First-principles data

Calculations on the Rh adatom on RhSi(011) (MnP-type, Si-terminated) (unreconstructed surface, lowest-energy termination) with r²SCAN + transition-state theory with r²SCAN vibrations (remark: this method missed its lab check on pure metals' adatoms; may include the magnetism of the slab's underside; uses lower magnetic states in which it wasn't relaxed) yield a log10 D of the defect itself, not weighted by its concentration, in cm²/s at 300 °C across [100] of -12.2, a base-10 logarithm of the surface mass-transport coefficient δD in cm³ s⁻¹ across [100] at 100 °C, stoichiometric material of -43.9, a base-10 logarithm of the surface mass-transport coefficient δD in cm³ s⁻¹ across [100] at 300 °C, stoichiometric material of -31.9 and a base-10 logarithm of the surface mass-transport coefficient δD in cm³ s⁻¹ across [100] at 400 °C, stoichiometric material of -28.6.

Calculations on polar orthorhombic (Pca21) ZrO2 with Y on 6.25% of the cation sites and Ta on 6.25% of the cation sites ((001) film at +2% biaxial strain, one quasi-random Zr28Y2Ta2O64 cell, single domain, axis 1 the long one and 3 along the polarization as counted from fluorite) with r²SCAN+rVV10 (remark: not checked against measurements) yield a stiffness coefficient C11 of 226 GPa, a stiffness coefficient C22 of 349 GPa, a stiffness coefficient C33 of 335 GPa, a stiffness coefficient C23 of 102 GPa, a stiffness coefficient C13 of 61 GPa and a stiffness coefficient C12 of 63 GPa.

With hybrid DFT (HSE06), we obtain for a (011) twinning interface in monoclinic HfO$_2$ (remark: not checked against measurements; the cut leaves faces that lie above the crystal's plain ones; may depend on the cell's size) a work of separation (W$_{sep}$) of 2.75 J/m2.

With HSE06 on r²SCAN+rVV10 geometries, we obtain for a free-standing (0001) film of 6 cation layers cut from hexagonal (P-3m1) La2O3 (Miller indices referred to a 3.9 × 3.9 × 6.1 Å cell, clean surface) (remark: not checked against measurements; the k-mesh can miss a band edge) a mean IE of the two faces of 6.34 eV, an electron affinity referenced to the mean vacuum level of the two surfaces of 1.02 eV and a calculated E$_g$ (counting any surface states) of 5.32 eV.

Calculations on gaseous POCl3⁻ (doublet, anion of: phosphoryl chloride) with ωB97X-D3(BJ) yield a Hirshfeld atomic charge of P of 0.27 e, a Hirshfeld atomic charge of O of -0.42 e, a minimum Hirshfeld atomic charge q(Cl) of -0.32 e, a most positive chlorine Hirshfeld atomic charge of -0.20 e, a P Hirshfeld spin population of 0.34 and an O Hirshfeld spin population of 0.04.

With transition-state theory on HSE06-D3(BJ)//r²SCAN+rVV10, we obtain for MoCl5 adsorbed on a full inhibitor layer of aniline (bound by aniline → C6H6N* + H*; 1.4 per nm²) on dehydrated surface of amorphous SiO$_2$ bearing strained, exposed Si centers and 1.4 free OH groups per square nanometer (1.45 nm² surface unit cell) (remark: not checked against measurements; one patch of a glass that a learned potential made; the slab has a lower form; with estimated vibrations) an Arrhenius desorption activation energy of the intact molecule at 400 °C of 1.01 eV, a log10 of the rate coefficient for molecular desorption in s⁻¹ at 250 °C of 8.1, a log10 of the rate coefficient for molecular desorption in s⁻¹ at 400 °C of 10.3 and a log10 of the rate coefficient for molecular desorption in s⁻¹ at 550 °C of 11.6.

Calculations on the reaction BCl* + H* → HCl* + B* on W(110) with r²SCAN+rVV10//rev-vdW-DF2 (remark: the same calculation in rev-vdW-DF2 missed its lab check; the path may rise further; only an estimate, as no saddle converged; the top lies below the separated reactants or products) yield a reaction barrier referenced to the separately adsorbed reactants of 0.19 eV.

Calculations on an O atom (bonded to 1 In, 1 Ga and 1 Zn; 3.08 Å from the defect) at interstitial H (charge +1; as a hydroxyl; nearest metals Zn at 2.3 Å, Zn at 2.5 Å, Ga at 2.5 Å, In at 2.9 Å and Ga at 3.0 Å) in amorphous mixed oxide of indium, gallium and zinc in the atomic proportions 1:1:2 with LAK on r²SCAN geometries (remark: such values missed their lab check; a learned potential made the glass) yield a ¹⁷O quadrupole coupling C_Q (eQV_zz/h) of 5.65 MHz.

Calculations on the Ti$_{\mathrm{i}}$ defect in β-Si$_3$N$_4$ (spin-3/2 center with charge +1 and roughly S$_6$ symmetry) with r²SCAN on HSE06 geometries yield a total net spin on nitrogen atoms of 0.39 electrons, a total net spin on silicon atoms of 0.26 electrons and a total net spin on titanium atoms of 2.35 electrons.

With hybrid DFT (HSE06), we obtain for the P$_{\mathrm{i}}$ defect in cubic GaAs (remark: a lower state may be missing; this method missed its lab check) a q$_{max}$ (stable charge states) of 1 e and a lowest stable net charge of -1 e.

Calculations on the gas-phase dissociation ZrCl(OH)⁺ → Zr(OH) + Cl⁺ with ωB97M-V//ωB97X-D3(BJ) (remark: not checked against measurements) yield a 0 K dissociation energy of 11.47 eV.

With rev-vdW-DF2, we obtain for B in place of one Cu atom 1.0 Å below the Al-terminated θ-CuAl2(001) surface a B z-coordinate relative to the top atoms of the clean slab (positive towards vacuum) of -1.24 Å, a B displacement from the ideal lattice site of 0.26 Å, a shortest d(B–Cu) of 2.22 Å, a shortest d(B–Al) of 2.36 Å, a B Bader charge of -2.45 e and a largest atomic displacement in the host lattice of 0.33 Å.